First-principles data

DFT-HSE06 gives the neutral Ge_Si defect (7-fold site) in Ru₃Co₄Ge₂Si₂ (P3m1, #156) (33 atoms per supercell) an electronic DOS in a window of about ±0.4 eV centered on the Fermi energy of 0.265 states/eV per atom, a near-E_F spin polarization of 7.06 %, a total magnetization of the cell of 21.74 μ_B and a largest local spin magnetic moment μ_spin of 2.191 μ_B.

DFT-PBEsol predicts that the neutral Au_Zn defect in gold zinc germanide Au₄ZnGe (Fddd, #70) (36 atoms per supercell) has an electronic DOS in a window of about ±0.4 eV centered on the Fermi energy of 0.366 states/eV per atom.

DFT-HSE06 gives the hafnium molybdenum germanide HfMo₁₁Ge₄ (Cc, #9) (far configuration) an electronic DOS in a window of about ±0.4 eV centered on the Fermi energy of 0.389 states/eV per atom.

DFT-PBEsol predicts that ScTiMn₄ intermetallic (F-43m, #216) has an electronic DOS in a window of about ±0.4 eV centered on the Fermi energy of 1.219 states/eV per atom, a near-E_F spin polarization of 18.11 % and a largest local spin magnetic moment μ_spin of 0.425 μ_B.

DFT-PBEsol gives the P_Te defect in iridium gold telluride Ir₂AuTe₄ (Fd-3m, #227) (1 of 32 replaced) an electronic DOS in a window of about ±0.4 eV centered on the Fermi energy of 0.375 states/eV per atom.

DFT-PBEsol predicts that Ca2RuAg3O6 (C2/m) (remark: not the ground state; doubtful: the moment doesn't fit the electron count, so bands are partly filled on this k-mesh) has an electronic DOS in a window of about ±0.4 eV centered on the Fermi energy of 0.266 states/eV per atom, a near-E_F spin polarization of 33.98 % and a largest local spin magnetic moment μ_spin of 1.544 μ_B.

DFT-PBEsol gives the tantalum molybdenum nitride Ta₂MoN₃ (Pmc2₁, #26) an electronic DOS in a window of about ±0.4 eV centered on the Fermi energy of 0.415 states/eV per atom.

HSE03 gives the Mn_Nb defect in CuAu-type NbIr (1 of 16 replaced) an electronic DOS in a window of about ±0.4 eV centered on the Fermi energy of 0.572 states/eV per atom.

r2SCAN+rVV10 gives the neutral Ni_W defect in Ti₂WNi intermetallic (Fm-3m, #225) (32 atoms per supercell) an electronic DOS in a window of about ±0.4 eV centered on the Fermi energy of 0.721 states/eV per atom.

MS-PBEl gives Al substituting for Si in BaIr4Si4 (I4/m) (1 in 12) an electronic DOS in a window of about ±0.4 eV centered on the Fermi energy of 0.274 states/eV per atom.

DFT-HSE06 predicts that the C_N defect (site 7 of 8) in Zn₃Al₂Si₃N₈ (Pm, #6) (x_C = 12.5%) has an electronic DOS in a window of about ±0.4 eV centered on the Fermi energy of 0.094 states/eV per atom.

DFT-PBEsol gives the neutral Hfᵢ defect in Hf₃GeN₂ (P6₃/mmc, #194) (48 atoms per supercell) an electronic DOS in a window of about ±0.4 eV centered on the Fermi energy of 0.334 states/eV per atom.

DFT-PBEsol predicts that a neutral Ga vacancy (next to 6 Ru and 3 Sc) in ScRuGa (P-62m) (27-atom cell) has an electronic DOS in a window of about ±0.4 eV centered on the Fermi energy of 0.598 states/eV per atom.

DFT-PBEsol predicts that Sb substituting for As (site 1 of 2) in Sc8GeAs5 (I-4) (1 in 10) has an electronic DOS in a window of about ±0.4 eV centered on the Fermi energy of 0.843 states/eV per atom.

DFT-HSE06 predicts that the Zr_Ti defect (site 3 of 3) in titanium chromium aluminum carbide Ti₃CrAl₂C₂ (P3m1, #156) (1 of 12 replaced) has an electronic DOS in a window of about ±0.4 eV centered on the Fermi energy of 0.313 states/eV per atom.

DFT-HSE06 predicts that the Co_Pd defect (next to 2 Al, 7 Pd and 4 Sc) in Sc₂Pd₅Al intermetallic (Pbam, #55) (1 of 20 replaced) has an electronic DOS in a window of about ±0.4 eV centered on the Fermi energy of 0.388 states/eV per atom.

DFT-r2SCAN predicts that K substituting for La in MgLa2Rh3Ge4 (P-4m2) (1 in 8) has an electronic DOS in a window of about ±0.4 eV centered on the Fermi energy of 0.589 states/eV per atom.

DFT-HSE06 gives a neutral Mo vacancy (site 3 of 3) in V3Mo5N8 (P-3m1) (32-atom cell) an electronic DOS in a window of about ±0.4 eV centered on the Fermi energy of 0.352 states/eV per atom.

optB88-vdW gives Sc₃Ru₂Cu intermetallic (P4/mmm, #123) an electronic DOS in a window of about ±0.4 eV centered on the Fermi energy of 0.559 states/eV per atom.

DFT-PBEsol gives a neutral Zn-on-Au antisite in Nb4AuZnC2 (P-6m2) (32-atom cell) an electronic DOS in a window of about ±0.4 eV centered on the Fermi energy of 0.478 states/eV per atom.

DFT-HSE06 predicts that Sc substituting for Sn in RhSn2 (I4/mcm) (1 in 16) has an electronic DOS in a window of about ±0.4 eV centered on the Fermi energy of 0.297 states/eV per atom.

DFT-PBEsol gives the neutral Ruᵢ defect in calcium ruthenium iridium silicide Ca₂RuIr₃Si₄ (P-4m2, #115) (40 atoms per supercell) an electronic DOS in a window of about ±0.4 eV centered on the Fermi energy of 0.409 states/eV per atom.

DFT-r2SCAN predicts that Co4NiCu (P3m1) has an electronic DOS in a window of about ±0.4 eV centered on the Fermi energy of 0.706 states/eV per atom, a near-E_F spin polarization of -61.80 % and a largest local spin magnetic moment μ_spin of 1.889 μ_B.

DFT-r2SCAN predicts that the In_Pb defect in lead silicide PbSi₃ (P-4m2, #115) (1 of 8 replaced) has an electronic DOS in a window of about ±0.4 eV centered on the Fermi energy of 0.178 states/eV per atom.